DFT results

crystal  space group  system  method  remark  result
BPSG with an atomic ratio B:P:Si = 3:2:14 (modeled as Si28B6P4O75)  -  reaction Si-O + HCl → Si-Cl + H-O of one molecule with one Si-O bond, at one 1.61 Å bond picked for a low transition state, with the attacked Si bonded to 4 O, and the leaving O to 2 Si at an angle of 140° to the bond  r2SCAN+rVV10  this method missed its lab check on reaction energies; the glass is a bond-switching model; the attacked bond doesn't fully break  change in Gibbs free energy on reaction at 1 bar per gaseous species and 25 °C 1.03 eV; change in Gibbs free energy on reaction at 1 bar per gaseous species and 400 °C 1.63 eV; change in Gibbs free energy on reaction at 1 bar per gaseous species and 900 °C 2.39 eV
gas-phase conversion of Sn(CH3)4 to Sn(CH3O)(CH3)3 via protonolysis by CH3OH with release of CH4  -  -  ωB97X-D3(BJ)  -  entropy of activation at 298 K and 1 bar (singlet pathway, from separated reactants) -152.1 J/(mol K); zero-point energy correction to the activation enthalpy from separated reactants (singlet pathway) -6.5 kJ/mol
cubic IrAl  Pm-3m  free-standing 0.64 nm thick (110) film, 3 atomic layers, with 7.9 H atoms/nm² adsorbed in an ordered layer on the top face, 300 K, current along [001], by projection on atomic spheres  r2SCAN  -  ballistic conductance projected onto the H adsorbate, normalized to the total 0.8 %
a-InGaZnO (In:Ga:Zn = 1:4:1)  -  In atom (neighbours O at 2.05, 2.11, 2.12, 2.16 and 2.19 Å; nearest metal Zn at 2.91 Å), defect-free, quenched sample 8  r2SCAN ΔSCF  not checked against measurements; a learned potential made the glass  In 3d core-level binding energy shift relative to the In average in the defect-free film -0.38 eV